Simulation summary

[rev-vdW-DF2] Ta((CH3)3CN)(NH3) adsorbed on N-terminated ε-TaN(10-11) (remark: this method missed its lab check): reaction energy to form it from solid tantalum and gaseous CH4, NH3 and H2 = 0.49 eV